Calculated properties

In5As2Sb3 (C2/m, no. 12), neutral Vac_{In} (site 3 of 3), periodic cell with 30 atoms
functional: optPBE-vdW
density of states within about 0.4 eV of the Fermi level: 0.473 states/eV per atom

tungsten diphosphide (WP2) (Cmc21, no. 36), Ag_{W}, 25% Ag doping
functional: HSE06
remark: doubtful: the average over energy may be far from the value at the Fermi level itself, and can even change the other way
density of states within about 0.4 eV of the Fermi level: 0.193 states/eV per atom

(010) Na2CsH2F surface (Immm, no. 71), 9.2 Å thick film
functional: r2SCAN
ionization energy: 4.14 eV

In5Ag (P4/mmm, no. 123), Cd_{In} (site 3 of 3), site fraction 1/20
functional: r2SCAN
density of states within about 0.4 eV of the Fermi level: 0.416 states/eV per atom

(10-10) Ni2YMgSi2 surface (P-3m1, no. 164), 10.5 Å thick film
functional: vdW-DF-cx
remark: doubtful: it includes the strain energy of another functional's geometry
surface energy: 2.38 J/m2

In3S4 (I41/amd), Zn substituting for In (6-fold site), 1 in 12
functional: HSE06
remark: doubtful: it includes the strain energy of another functional's geometry
substitution energy: -0.92 eV

Nb2CaSrO6 (I-42m, no. 121), Mg_{Ca}, site fraction 1/4
functional: r²SCAN+SOC
density of states within about 0.4 eV of the Fermi level: 0.310 states/eV per atom

CaGeSeO6 (P312), (11-20) surface, 4.9 Å film
functional: r²SCAN+D3(BJ)
electron affinity: 3.58 eV

CaLa2Bi9 (P4/mmm), neutral Bi vacancy (site 1 of 4), 24-atom cell, from the pure elements
functional: HSE06
remark: doubtful: it includes the strain energy of another functional's geometry
formation energy: 0.38 eV

(11-20) SrBaPBr surface (R3m, no. 160), 4.5 Å thick film
functional: HSE06
calculated smallest direct gap: 1.893 eV

Cu5Pd7 (C2/m, no. 12)
functional: HSE12s
density of states within about 0.4 eV of the Fermi level: 0.504 states/eV per atom

manganese ditelluride (MnTe2) (P-3m1, no. 164)
functional: HSE03
largest spin moment on one atom: 4.096 μB
observed: MnTe2 (cubic, Pa-3): ordered moment 5 μB (for Mn, 4.2 K)

Sn3Ge3Si10 (Cm, no. 8), In_{Ge} (site 1 of 3), site fraction 1/6
functional: HSE06
remark: doubtful: it includes the strain energy of another functional's geometry
substitution energy: 0.87 eV

(100) CrB-type tantalum monoboride surface, 6.5 Å thick film
functional: BEEF-vdW
density of states within about 0.2 eV of the Fermi level: 0.707 states/eV per atom

(001) PdRa2O3 surface (Immm, no. 71), 13.5 Å thick film
functional: r²SCAN+SOC
remark: doubtful: it includes the strain energy of another functional's geometry
surface energy: 0.42 J/m2

(001) BiLaO4 surface (C2/c, no. 15), 6.2 Å thick film
functional: LDA
remark: doubtful: it includes the strain energy of another functional's geometry
surface energy: 1.13 J/m2